{"formula": "ordered Ga0.6Al0.4Sb", "sg": "#5", "case": "(100)-oriented surface, d_slab = 9.7 Å", "xc": "SOGGA", "ionization potential [eV]": 4.72}
{"formula": "titanium tantalum aluminum carbide Ti2Ta2AlC3", "sg": "#156", "xc": "HSE06 hybrid DFT", "elastic constant C33 [GPa]": 388.9, "elastic constant C44 [GPa]": 176.5, "Poisson's ratio (Hill average)": 0.194}
{"formula": "AuCuIn4 intermetallic", "sg": "#123", "case": "neutral Cu vacancy defect, pure-element reservoirs, 24-atom supercell", "xc": "r2SCAN+SOC", "remark": "doubtful", "defect formation energy [eV]": 0.61}
{"formula": "GaAlPAs", "sg": "Pmm2", "case": "Zn substituting for Al, 1 in 8", "xc": "r2SCAN meta-GGA", "lattice constant a [Å]": 3.928, "lattice constant b [Å]": 3.933, "lattice constant c [Å]": 5.566, "mean distance from the doped site to its 4 nearest neighbours [Å]": 2.398, "change in volume per atom [%]": -0.243}